DFT results

orthorhombic CaTbScO$_4$ (space group P2$_1$2$_1$2$_1$), V$_{\mathrm{O}}$ center | the study of a defect (r²SCAN, against HSE06's band edges) | oxygen vacancy formation energy (oxygen-poor limit, E$_F$ at midgap): -0.72 eV
perovskite YGaO$_3$, V$_{\mathrm{O}}$ center | the study of a defect (r²SCAN, against HSE06's band edges) | oxygen vacancy formation energy (oxygen-poor limit, E$_F$ at midgap): 0.97 eV
orthorhombic magnesium orthotitanate (Mg$_2$TiO$_4$) (space group Pnma), V$_{\mathrm{O}}$ center | the study of a defect (r²SCAN, against HSE06's band edges) | oxygen vacancy formation energy (oxygen-poor limit, E$_F$ at midgap): -0.24 eV
calcium-ferrite-type CaGa$_2$O$_4$ (space group Pnma), V$_{\mathrm{O}}$ center | the study of a defect (r²SCAN, against HSE06's band edges) | oxygen vacancy formation energy (oxygen-poor limit, E$_F$ at midgap): 0.32 eV
high-temperature hexagonal barium aluminate, V$_{\mathrm{O}}$ center | the study of a defect (r²SCAN, against HSE06's band edges) | oxygen vacancy formation energy (oxygen-poor limit, E$_F$ at midgap): 0.12 eV
orthorhombic lithium zirconate (Li$_2$ZrO$_3$) (space group Fddd), V$_{\mathrm{O}}$ center | the study of a defect (r²SCAN, against HSE06's band edges) | oxygen vacancy formation energy (oxygen-poor limit, E$_F$ at midgap): -1.53 eV
trigonal Li$_{10}$Zn$_{21}$Ga$_6$TeO$_{38}$ (space group P3), V$_{\mathrm{O}}$ center | the study of a defect (r²SCAN, against HSE06's band edges) | oxygen vacancy formation energy (oxygen-poor limit, E$_F$ at midgap): 0.43 eV